Simulation summary

PBE0 predicts that Sr2Al6O11 in Pnnm has a calculated band gap E_g of 6.70 eV.
r²SCAN+U gives CoFe3(PO4)4 in Pm a mean atomic volume of 11.4 Å³/atom.